DFT results

1. 5-layer WSe2 in AbA CaC BcB CaC AbA stacking, atomic planes listed from the bottom, A/B/C for anions and a/b/c for cations: optB86b-vdW (remark: not checked against measurements; sensitive to the choice of valence shells) interlayer binding energy per interface 24.83 meV Å⁻²
2. a parallel bilayer of MoSi2N4 sliding from AbBcBbA BcCaCcB to AbBcBbA CaAbAaC stacking, at +2% biaxial strain, sites lettered from the bottom, anions in capitals: DFT (LDA) (remark: not checked against measurements; the LDA lacks long-range dispersion) interlayer adhesion energy 9.65 meV Å⁻²
3. 4-layer stack of BN in Ab Ca Bc Cb stacking, atomic planes listed from the bottom, A/B/C for anions and a/b/c for cations: optB86b-vdW (remark: not checked against measurements; this method probably binds layers somewhat too strongly) interlayer binding energy per interface 25.28 meV Å⁻²
4. AbbA–CaaC–AbbA–BaaB-stacked 4L GaSe, atomic planes listed from the bottom, A/B/C for anions and a/b/c for cations: r2SCAN+rVV10 (remark: not checked against measurements) interlayer binding energy per interface 15.02 meV Å⁻², electrostatic potential step Δφ across the slab (vacuum above minus below) -1.4 mV, vertical 2D polarization (up is positive) -0.012 pC/m
5. HfSSe on HfS2 with the Se plane at the interface (Se-Hf-S upward), sliding from AbC AcB to AbC BaC stacking, registry given bottom first, anions in caps, strained to a shared lattice constant a: rev-vdW-DF2 (remark: not checked against measurements; sensitive to the choice of valence shells) interlayer binding energy per unit area for the AbC AcB stacking 18.28 meV Å⁻², sliding barrier per cell (AbC AcB start) 13.80 meV per unit cell, area-normalized sliding barrier from AbC AcB stacking 1.200 meV Å⁻², sliding barrier per cell (AbC BaC start) 10.52 meV per unit cell, τ_max for interlayer sliding out of AbC AcB stacking 273 MPa
6. a 5-layer stack of WS2 in AbA BaB AcA CaC AcA stacking, sites lettered from the bottom, anions in capitals: optB86b-vdW (remark: not checked against measurements; this method probably binds layers somewhat too strongly) interlayer binding energy per interface 25.33 meV Å⁻²
7. ZrSSe/PtSe2 van der Waals bilayer sliding from AbC AbC to AbC BcA stacking, upper ZrSSe layer with S facing PtSe2, Se facing vacuum and Zr in between, registry given bottom first, anions in caps, strained to a shared lattice constant a: r2SCAN+rVV10 (remark: not checked against measurements) E_b (AbC AbC) 18.42 meV Å⁻², energy barrier for sliding out of AbC AbC stacking 26.00 meV per unit cell, interlayer sliding barrier per area (AbC AbC start) 2.182 meV Å⁻², E_b for sliding from AbC BcA stacking 9.30 meV per unit cell, max. interlayer shear stress τ_max leaving AbC AbC stacking order 467 MPa
8. 5-layer stack of H-MoTe2 in AbA CaC AbA CaC AbA stacking, atomic planes listed from the bottom, A/B/C for anions and a/b/c for cations: rev-vdW-DF2 (remark: not checked against measurements; sensitive to the choice of valence shells) interlayer binding energy per interface 22.81 meV Å⁻²
9. a bilayer of ZrSSe (S-Zr-Se from the bottom) on HfSe2 sliding from AbC AbC to AbC BcA stacking, sites lettered from the bottom, anions in capitals, strained to a common lattice: optB86b-vdW (remark: not checked against measurements; sensitive to the choice of valence shells) E_b (AbC AbC) 22.26 meV Å⁻², energy barrier for sliding out of AbC AbC stacking 32.35 meV per unit cell, interlayer sliding barrier per area (AbC AbC start) 2.702 meV Å⁻², E_b for sliding from AbC BcA stacking 2.72 meV per unit cell, max. interlayer shear stress τ_max leaving AbC AbC stacking order 484 MPa
10. bilayer of GaSe-type GaInSe2 (Se-Ga-In-Se from the bottom) sliding from AbbA BaaB to AbbA CbbC stacking, atomic planes listed from the bottom, A/B/C for anions and a/b/c for cations: rev-vdW-DF2 (remark: not checked against measurements; sensitive to the choice of valence shells) interlayer binding energy (in AbbA CbbC stacking) 15.91 meV/Å², sliding energy barrier out of the AbbA CbbC stacking 19.04 meV per unit cell, sliding barrier per area (out of AbbA CbbC stacking) 1.443 meV/Å², ΔE_s per unit cell, starting from AbbA BaaB stacking 13.74 meV per unit cell, peak interlayer shear stress (out of AbbA CbbC stacking) 324 MPa
11. a bilayer of SnSSe (Se-Sn-S from the bottom) on ZrSe2 sliding from AbC AcB to AbC BaC stacking, sites lettered from the bottom, anions in capitals, strained to a common lattice: optB86b-vdW (remark: not checked against measurements; sensitive to the choice of valence shells) interlayer binding energy per unit area for the AbC AcB stacking 21.98 meV Å⁻², sliding barrier per cell (AbC AcB start) 25.28 meV per unit cell, area-normalized sliding barrier from AbC AcB stacking 2.068 meV Å⁻², sliding barrier per cell (AbC BaC start) 6.38 meV per unit cell, τ_max for interlayer sliding out of AbC AcB stacking 416 MPa
12. PtS2/Ga2S3 heterobilayer with polar α-In2Se3-type Ga2S3, commensurate 1×1 on 1×1 cell with the polar layer strained, its dipole moment away from PtS2, contact on its octahedrally coordinated side: optB86b-vdW (remark: not checked against measurements; this method probably binds layers somewhat too strongly) interlayer adhesion energy 21.90 meV Å⁻²
13. ZrSe2/Al2Se3 heterobilayer with polar α-In2Se3-type Al2Se3, commensurate 1×1 on 1×1 cell with the polar layer strained, its dipole moment away from ZrSe2, contact on its octahedrally coordinated side: rev-vdW-DF2 (remark: not checked against measurements; sensitive to the choice of valence shells) interlayer adhesion energy 19.40 meV Å⁻², interlayer distance between facing atomic planes 3.040 angstrom
14. 4-layer GaS in the AbbA-BccB-AbbA-BaaB stacking order, atomic planes listed from the bottom, A/B/C for anions and a/b/c for cations: r2SCAN+rVV10 (remark: not checked against measurements) interlayer binding energy per interface 15.58 meV Å⁻², electrostatic potential step Δφ across the slab (vacuum above minus below) 0.5 mV, vertical 2D polarization (up is positive) 0.004 pC/m